Ca<sub>2</sub>PbI<sub>6</sub> [P-31m]
functional: DFT-LDA
lowest ω<sub>opt</sub>(Γ) (< 0 if imaginary): 20.89 1/cm

Cr2Co3Ni3 [Fmmm]
functional: DFT (PBEsol)
remark: doubtful
average bond length from Co to its 12 closest atoms: 2.457 Å

AgLiCdSiSeS<sub>3</sub> [P1]
functional: r2SCAN meta-GGA
electron band mass: 0.26 m_0

In2Te3 [P1], sheet, 3 layers
functional: HSE06+D3(BJ)
remark: doubtful
E<sub>vac</sub> − E<sub>CBM</sub>: 5.3 eV